First-principles data

the gas-phase dissociative ionization e⁻ + Mo(iPr)Cl5 → Mo(iPr)Cl4 + Cl⁺ + 2 e⁻ | PBE0-D3(BJ)//ωB97X-D3(BJ) (remark: not checked against measurements) | thermodynamic energy threshold E_thr at 0 K: 14.46 eV